crystal, case, theory, remark, stable charge state at the VBM of 4H-SiC [e], thermodynamically stable charge state with the Fermi level at the 4H-SiC CBM [e]
H atom in an interstitial position near the boundary between nitrided SiO2 and 4H-SiC polar faces, "C-face 4H-SiC(000-1) with nitrided SiO2, in the amorphous SiO2 0.3 Å from interface 2, coordinated to 1 N at charge +1 and 1 C at charge -1", HSE06, one site in one model; shallow levels aren't counted; includes a wider rearrangement of the stack; its rebonding leaves an atom further out short of a bond, 1, -1